Compound  Theory  Remark  ΔE for moving the solute from its most stable bulk Al site to the segregation site (negative = downhill) [eV]
Si diffusion along the Σ5(210)[001] STGB in fcc Al  r²SCAN  this method missed its lab check  -0.34